Calculated properties

We ran PBE0 on Al1 O8 Rb1 W2 (space group P-3m1) and found that its V/N is 17.4 Å³/atom. As measured, F6 Rb2 Si1 (Fm-3m) has a density of 3.332 g/cm³ (293 K). When F6 Rb2 Si1 (space group Fm-3m) is calculated with r2SCAN+rVV10, the calculated density is 3.64 g/cm3, the decomposition energy (negative if stable) is -83 meV per atom and the cohesive energy per atom is 4.77 eV atom⁻¹. When Ni3Be2Zn3 (space group P4/mmm) is calculated with r2SCAN meta-GGA, the K_0 is 144 GPa. We ran DFT (PBE) on C1 Ge1 Ta2 W1 (space group Cmcm) and found that its ΔH_f is -0.31 eV atom⁻¹. We ran r2SCAN+U+rVV10 on Cl6 Co1 Tl2 V1 (space group Pc) and found that its max. atomic moment is 2.65 Bohr magnetons, its μ_0M is 0.00 T and its FM stabilisation energy against the most favourable competing order is -69 meV per magnetic atom. We ran r2SCAN+rVV10 on Cd1 Cl6 Cr1 Cs2 (space group I4/mmm) and found that its ΔH_f is -1.87 eV atom⁻¹. We ran r2SCAN+rVV10 on Cl4 Mo1 Rb2 (space group I4/mmm) and found that its calculated band gap is 2.14 eV. When Ag2 P2 Th1 (space group P-3m1) is calculated with the learned potential PET-MAD, at its own relaxed structure and not DFT's, the MLIP-relaxed volume is 21.08 Å³/atom, the MLIP formation energy (MLIP-relaxed structures) is -0.794 eV atom⁻¹ and the energy relative to competing phases from a machine-learning potential at its own optimized geometries is -30 meV per atom. We ran r2SCAN meta-GGA on Sc3TiCu2Si3 (space group Amm2) and found that its calculated density is 4.45 g/cm3, its decomposition energy (negative if stable) is 50 meV per atom, its cohesive energy per atom is 4.95 eV atom⁻¹ and its N(E_F) is 0.22 per eV per atom. When Br5 K2 Pd1 (space group P4/mmm) is calculated with HSEsol, the calculated minimum direct band gap is 1.12 eV, the calculated density is 3.65 g/cm3 and the decomposition energy (negative if stable) is 26 meV per atom. We ran HSE06 hybrid DFT on B1 K1 Na2 O3 (space group Pmmn) and found that its calculated band gap is 3.94 eV. We ran HSE06 hybrid DFT on Ag1 In2 Na1 S4 (space group P2/m) and found that its ΔH_f is -0.74 eV atom⁻¹. When Co3 O6 Sr1 (space group Cm) is calculated with r2SCAN+U, the magnetic moment is 0.00 μB per atom. When Co1 Fe2 O6 Sn1 (space group R3) is calculated with r2SCAN+U, the V/N is 10.8 Å³/atom. When Cs1 Mg4 P3 (space group R-3m) is calculated with HSEsol, the calculated band gap is 1.75 eV. We ran HSE06 under pressure (with r2SCAN's cells and pressures) on Cl7 Cs1 Na2 Pb2 (space group I4/mmm) and found that its dE_g/d ln V of the lowest direct gap (HSE06) is 3.01 eV.